Calculated properties

1L h-BN, reaction ZnEt2 → ZnEt* + Et* (dissociative adsorption), calculated in a cell of 1.35 square nanometers
functional: r2SCAN+rVV10
new Zn-N bond length in the product: 2.00 Å
new C-B bond length in the product: 1.67 Å